Simulation summary

Crystal; Symmetry; Functional; Remark; Mixing energy relative to Hf3Rh2Cu and Zr3Rh2Cu in the P4/mmm structure [meV/atom]
HfZr5Rh4Cu2; I4mm; vdW-DF-cx; doubtful: it includes the strain energy of another functional's geometry; 2.859